Task: estimate the PBEsol result for TiTa in Cmmm (-1.6% uniaxial strain parallel to [100]).
Answer: cell volume per atom 17.0 Å³/atom

Q: What does rVV10 give for AlB3N2As2 in Pmm2?
A: The cell volume per atom is 14.1 Å³/atom.

Task: estimate the r2SCAN result for Rb4Mg3MnF12 in R-3m.
Answer: largest local magnetic moment (spin contribution) 4.630 μ_B

Q: What does SevenNet-0 (machine-learned potential) give for Ca2MgZn3O6 in R3 (-1% biaxial strain in the (0001) plane)?
A: The cell volume per atom is 13.9 Å³/atom.